r²SCAN ΔSCF on r²SCAN+rVV10 geometries run on fluorinated monoclinic HfO2(001), with 7.6 bridging F per nm², O atom (bonded to Ru; one of 3 alike) of intact adsorbed RuO4, coverage 0.95 per nm² (remark: its lab check passed, but had no case like this; one of several forms of this termination; the surface is metastable, as it has a lower form) finished: initial-state contribution to the substrate-referenced oxygen 1s binding-energy shift = 2.59 eV
rev-vdW-DF2 run on AlH(CH3)_ad on the Al3Sc(111) facet terminated by both Al and Sc and already bearing Cl adatoms at an areal density of 8.6 nm⁻², 1.16 nm² cell (remark: this method missed its lab check on clean surfaces; an adsorbed state may be short-lived; it binds differently on the clean surface) finished: weakening of adsorption relative to the clean surface (positive if weaker) = 0.29 eV
harmonic transition-state theory on r²SCAN+rVV10//rev-vdW-DF2 run on NiCl2* + H* → NiCl* + HCl* reaction on Al/Ni-terminated NiAl(110) predosed to 12.8 H per nm², 0.94 nm² cell (remark: the same calculation in rev-vdW-DF2 missed its lab check on clean surfaces' barriers; the layer rearranges into a higher form than its reference, and a lower one may exist) finished: log10 of the forward rate coefficient in s⁻¹ per surface site at 200 °C, for unit coverages of the reactants = 2.0, log10 of the forward rate coefficient in s⁻¹ per surface site at 300 °C, for unit coverages of the reactants = 4.3, log10 of the forward rate coefficient in s⁻¹ per surface site at 400 °C, for unit coverages of the reactants = 5.8, 300 °C reverse rate constant per site at unit coverages, log10(k/s⁻¹) = 10.0
HSE06 on r²SCAN geometries run on amorphous Ga2O3, O atom (bonded to 3 Ga; 2.74 Å from the defect) at an O vacancy (charge 0; the missing O was bonded to 3 Ga; nearest metals Ga at 1.4 Å, Ga at 1.5 Å, Ga at 2.8 Å, Ga at 3.2 Å and Ga at 3.3 Å) (remark: such values missed their lab check; a learned potential made the glass) finished: C_Q (e²qQ/h) of ¹⁷O = 6.26 MHz